Computed values

| crystal | symmetry | system | theory | remark | result | experimental value |
|---|---|---|---|---|---|---|
| HfWCr4 | F-43m | - | DFT-HSE06 | - | density of states within about 0.4 eV of the Fermi energy 0.588 states/eV per atom | - |
| Nb2Fe | I4/mcm | Mn_{Fe}, substitution level 1/8 | DFT-r2SCAN | - | density of states within about 0.4 eV of the Fermi energy 1.119 states/eV per atom | - |
| TbCuGe(11-20) surface | P63mc | thickness t = 4.2 Å | DFT-PBEsol | - | net magnetic moment μ 1.99 μB per atom | - |
| CoNi4Cu2 | C2/m | - | PET-OMat-S (machine-learned potential) | - | bulk elastic modulus 187 GPa | - |
| KBH4 | P42/nmc | (001) surface, 16.3 Å film | PBEsol+D3(BJ) | - | IP 6.58 eV | - |
| TaPt2S2Se4 | Cm | neutral S-on-Se antisite (site 3 of 4), 27-atom cell | rVV10 | - | density of states within about 0.4 eV of the Fermi energy 0.367 states/eV per atom | - |
| Ca2ZnGa7 | P-4m2 | Zn_{Ga}⁰ (site 1 of 5), cell size N_atoms = 30 | DFT-HSE06 | - | density of states within about 0.4 eV of the Fermi energy 0.209 states/eV per atom | - |
| Na2PdS2 | Cmc21 | - | DFT-r2SCAN | - | cell length a 3.553 Å; lattice parameter b 10.33 Å; unit-cell edge length c 10.87 Å | - |
| NbW3Mo8 | Cmmm | vanadium at the molybdenum position (next to 6 Mo and 2 Nb), x_V = 12.5% | DFT-PBEsol | - | density of states within about 0.4 eV of the Fermi energy 0.541 states/eV per atom | - |
| Pt2S3Se | - | 2D sheet | DFT-PBEsol | - | IP 6.08 eV | - |
| MgInSnBi | P4mm | (110) surface, 14.6 Å film | r²SCAN+SOC | doubtful | density of states within about 0.2 eV of the Fermi energy 0.387 states/eV per atom | - |
| TlNbOF4 | C2 | - | DFT-r2SCAN | - | hole effective mass (harmonic mean over directions) 1.467 m₀ | - |
| Ta2MoAlN2 | P4/nmm | v_{Ta}⁰ (site 2 of 2), pure-element reservoirs, 48-atom supercell | PET-OMat-S (machine-learned potential) | - | energy of formation 0.67 eV | - |
| BaLaAu4 | - | slab cut parallel to the (11-20) plane, thickness ≈ 7 Å, indices referred to the ordered cell | AM05 | - | vacuum work function 2.84 eV | - |
| CrVO4-type InPO4 | Cmcm | Tl_{In}, substitution level 1/6 | DFT-PBEsol | - | calculated maximum bandgap in the neighbourhood of the Fermi energy 2.003 eV; calculated energy gap between occupied and unoccupied states 2.003 eV | undoped InPO4 (orthorhombic, Cmcm): band gap 4.5 eV |
| PdAl2 | Fm-3m | Li_{Al}, substitution level 1/32 | DFT-r2SCAN | doubtful | substitution energy E_sub 0.86 eV | - |
| LaYBiTe | R3m | Se substituting for Te, 1 in 7 | DFT-r2SCAN | - | density of states within about 0.4 eV of the Fermi energy 0.456 states/eV per atom | - |
| MgIn2Ru3Co6C3 | C2/m | - | PET-OMat-S (machine-learned potential) | - | volume per atom 12.0 Å³ per atom | - |
| HgSb2 | P-3m1 | neutral O interstitial, 27-atom cell | BEEF-vdW | - | density of states within about 0.4 eV of the Fermi energy 0.292 states/eV per atom | - |
| CdP2 | Pna21 | Pb_{P} (site 2 of 2), substitution level 1/16 | DFT-r2SCAN | - | calculated maximum bandgap in the neighbourhood of the Fermi energy 0.718 eV; calculated energy gap between occupied and unoccupied states 0.000 eV | undoped CdP2 (phase not stated): band gap 2.02 eV |
| SnSi4Ge5 | R3m | Al_{Si} (site 1 of 4), substitution level 1/16 | DFT (LDA) | - | density of states within about 0.4 eV of the Fermi energy 0.092 states/eV per atom | - |
| TaV2Fe3 | P4/mmm | Va_{V}⁰, cell size N_atoms = 24 | DFT-r2SCAN | doubtful | density of states within about 0.4 eV of the Fermi energy 0.749 states/eV per atom | - |
| NbWIr2 | Pmmm | - | DFT-r2SCAN | - | density of states within about 0.4 eV of the Fermi energy 0.672 states/eV per atom | - |
| α-As2Te3 | C2/m | vanadium at the tellurium position (site 3 of 3), substitution level 1/18 | SCAN+rVV10 | doubtful: the moment doesn't fit the electron count, so bands are partly filled on this k-mesh | net μ_spin per cell 1.454 μB; largest local magnetic moment (spin contribution) 2.329 μB | - |